Computed values

At the rVV10 level, an isolated sheet of CdO₆Sn₅ (space group Pmm2, No. 25) (layer count 2) (remark: doubtful) shows an EA of 3.49 eV.